Computed values

Task: estimate the GGA-PBEsol result for Pb-substituted Ruddlesden-Popper Sr4Ti3O10 (2 Pb on Sr sites per 2 f.u.) (lowest-energy configuration found, zero stress, space group P1) (remark: not checked against measurements).
Answer: lowest zone-center optical phonon frequency of the 34-atom cell without LO-TO splitting 47 cm⁻¹ and maximum zone-center optical frequency ω_max for the 34-atom cell excluding LO-TO splitting 810 cm⁻¹

Q: What does GGA-PBEsol give for rock-salt CaO with 4 Mg for Ca in 16 formula units (one quasi-random cell, stress-free, space group Cm) (remark: not checked against measurements)?
A: The lowest zone-center optical phonon frequency of the 32-atom cell without LO-TO splitting is 85 cm⁻¹ and the maximum zone-center optical frequency ω_max for the 32-atom cell excluding LO-TO splitting is 525 cm⁻¹.